Calculated properties

Calculations on Cd2Hg2ZnSe5 [I-4m2] (+2% uniaxial strain along [001]) with r2SCAN yield an E(ε) − E(0) of 1.007 meV/atom and a uniaxial tensile stress (negative in compression) of 0.588 GPa.